First-principles data

crystal; case; theory; remark; result
amorphous oxide with a metal composition of In:Ga:Zn = 3:1:1; "O atom (bonded to 3 In and 1 Ga; 2.72 Å from the defect) at an O vacancy holding two H (charge 0; as two H on metals; the missing O was bonded to 4 In; nearest metals In at 2.1 Å, In at 2.2 Å, In at 2.4 Å, In at 2.6 Å and In at 3.8 Å)"; HSE06 on r2SCAN geometries; "such values missed their lab check; a learned potential made the glass; the structure isn't a minimum in HSE06"; C_Q(¹⁷O) 1.66 MHz
Ga-Zn-O in the amorphous phase (Ga:Zn at. ratio 1:2); "O atom (bonded to 4 Zn; 2.81 Å from the defect) at an O vacancy (charge +2; the missing O was bonded to 2 Ga and 2 Zn; nearest metals Zn at 2.1 Å, Ga at 2.2 Å, Ga at 2.5 Å, Zn at 2.6 Å and Zn at 3.1 Å)"; LAK on r2SCAN geometries; "such values missed their lab check; a learned potential made the glass; includes a lasting rearrangement of the glass; the sign means little, as η is near 1"; C_Q(¹⁷O) 0.97 MHz
In-Zn-O in the amorphous phase (In:Zn at. ratio 1:1); O atom (bonded to 3 In and 1 Zn at 1.90 to 2.28 Å), pristine, quenched model 5; r2SCAN; "such values missed their lab check; a learned potential made the glass"; "C_Q(¹⁷O) -2.12 MHz; asymmetry ηQ of the quadrupole coupling tensor 0.72"
amorphous oxide with a metal composition of In:Ga:Zn = 3:2:1; "O atom (bonded to 1 In and 2 Ga; 2.79 Å from the defect) at interstitial H (charge -1; as H on metal; nearest metals Ga at 1.6 Å, Zn at 1.8 Å, Ga at 2.9 Å, Ga at 3.2 Å and In at 3.4 Å)"; r2SCAN; "such values missed their lab check; a learned potential made the glass; usually not the lowest form at this charge"; "C_Q(¹⁷O) 6.36 MHz; asymmetry ηQ of the quadrupole coupling tensor 0.21"
amorphous oxide with a metal composition of In:Ga:Zn = 2:1:3; "O atom (bonded to 2 In, 1 Ga and 1 Zn; 3.08 Å from the defect) at an O vacancy holding one H (charge -1; as H on metal; the missing O was bonded to 2 In and 1 Ga; nearest metals In at 1.9 Å, Ga at 1.9 Å, In at 2.4 Å, Zn at 2.6 Å and Zn at 3.3 Å)"; HSE06 on r2SCAN geometries; "such values missed their lab check; a learned potential made the glass; it may ionize in a larger cell; metals trap two of the electrons, and in HSE06 such forms are almost never as stable as charge +1"; C_Q(¹⁷O) 3.76 MHz
a-Ga2O3; "O atom (bonded to 2 Ga; 3.00 Å from the defect) at interstitial H (charge +1; as a hydroxyl; nearest metals Ga at 2.4 Å, Ga at 2.5 Å, Ga at 2.7 Å, Ga at 3.0 Å and Ga at 3.5 Å)"; HSE06 on r2SCAN geometries; "such values missed their lab check; a learned potential made the glass; includes a lasting rearrangement of the glass"; C_Q(¹⁷O) -6.13 MHz
In-Zn-O in the amorphous phase (In:Zn at. ratio 1:2); O atom (bonded to 1 In and 3 Zn at 1.98 to 2.08 Å), pristine, quenched model 4; HSE06 on r2SCAN geometries; "such values missed their lab check; a learned potential made the glass"; C_Q(¹⁷O) 3.68 MHz
amorphous In-Zn oxide (In:Zn = 2:1); "O atom (bonded to 4 In; 3.41 Å from the defect) at an O vacancy holding two H (charge 0; as two H on metals; the missing O was bonded to 1 In and 2 Zn; nearest metals Zn at 2.0 Å, In at 2.1 Å, Zn at 2.3 Å, In at 3.4 Å and In at 3.4 Å)"; LAK on r2SCAN geometries; "such values missed their lab check; a learned potential made the glass; the sign means little, as η is near 1"; C_Q(¹⁷O) -2.35 MHz
Ga-Zn-O in the amorphous phase (Ga:Zn at. ratio 2:1); O atom (bonded to 2 Ga and 1 Zn at 1.80 to 2.10 Å) (the lower in coupling of 2 such), pristine, quenched model 7; HSE06 on r2SCAN geometries; "such values missed their lab check; a learned potential made the glass; the sign means little, as η is near 1"; C_Q(¹⁷O) -5.04 MHz
Ga-Zn-O in the amorphous phase (Ga:Zn at. ratio 5:1); "O atom (bonded to 3 Ga; 3.84 Å from the defect) at an O vacancy (charge 0; the missing O was bonded to 1 Ga and 2 Zn; nearest metals Ga at 1.5 Å, Zn at 1.6 Å, Zn at 2.5 Å, Ga at 3.2 Å and Ga at 3.5 Å)"; r2SCAN; "such values missed their lab check; a learned potential made the glass"; "C_Q(¹⁷O) 4.06 MHz; asymmetry ηQ of the quadrupole coupling tensor 0.84"
In-Ga-O in the amorphous phase (In:Ga at. ratio 2:1); O atom (bonded to 2 In and 1 Ga at 1.79 to 2.17 Å), pristine, quenched model 5; HSE06 on r2SCAN geometries; "such values missed their lab check; a learned potential made the glass"; C_Q(¹⁷O) 5.23 MHz
In-Zn-O in the amorphous phase (In:Zn at. ratio 1:3); O atom (bonded to 4 Zn at 1.91 to 2.01 Å), pristine, quenched model 7; HSE06 on r2SCAN geometries; "such values missed their lab check; a learned potential made the glass"; C_Q(¹⁷O) -2.08 MHz